Simulation summary

DFT-r2SCAN run on BiMoO4 [C2/c, #15] (remark: not an altermagnet) finished: current spin polarization P (maximized over direction) = 0.00 %, maximal altermagnetic spin-splitting energy = 0.00 eV, mean altermagnetic spin-splitting energy ⟨ΔE⟩ = 0.000 eV
DFT-r2SCAN run on Ba2GaO3 [Pc, #7] finished: mass density = 5.39 g/cc, cohesive energy = 5.06 eV per atom
DFT-r2SCAN run on TiWC2 [P4/mmm, #123] finished: K0 = 333 GPa
DFT-r2SCAN run on Sr2RuIO6 [R-3] finished: largest site-resolved magnetic moment = 1.38 μB, μ0M = 0.00 T, energy advantage of parallel spin alignment over the best alternative arrangement = -69 meV per magnetic atom
DFT-r2SCAN run on BaGe2As2 [P4_2mc, #105] finished: computed bandgap = 0.4 eV
DFT-r2SCAN run on CuHfVO5 [P-1, #2] finished: mass density = 7.34 g/cc, cohesive energy = 6.22 eV per atom
DFT-r2SCAN run on K2Na3SiP3 [P21/c], (011) surface (remark: may be polar) finished: surface energy σ = 0.5 J/m2
r2SCAN+U run on Ca4MgO5 [R-3m, #166], spin polarization neglected finished: E_form = -3.2 eV per atom
r2SCAN+rVV10 run on CoGeS4 [P1, #1] finished: mean atomic volume = 19 Å³ per atom
DFT-r2SCAN run on Ni4Pd5Cu [P4/m, #83] finished: largest site-resolved magnetic moment = 0.95 μB, μ0M = 0.44 T, magnitude of the spin polarization at the Fermi level = 74 %, energy advantage of parallel spin alignment over the best alternative arrangement = 29 meV per magnetic atom
DFT-r2SCAN run on Mn2CoAl [P4_2/mnm, #136] finished: mean atomic volume = 13 Å³ per atom
DFT-r2SCAN run on InTaO2 [P2_1/m, #11] finished: magnetic moment per atom = 0.0 Bohr magnetons per atom
DFT-r2SCAN run on ReFeNi2 [Pmmm, #47] finished: magnetic moment per atom = 1.0 Bohr magnetons per atom
DFT-r2SCAN run on Co2SbO6 [P-31m, #162] finished: largest site-resolved magnetic moment = 0.30 μB, μ0M = 0.14 T, magnitude of the spin polarization at the Fermi level = 100 %, energy advantage of parallel spin alignment over the best alternative arrangement = 10 meV per magnetic atom
DFT-HSE06 run on Li5Cd4Al2VS12 [C2, #5] finished: computed bandgap = 1.8 eV
r2SCAN+rVV10 run on CuInZrTe4 [Pc, #7] finished: mean atomic volume = 30 Å³ per atom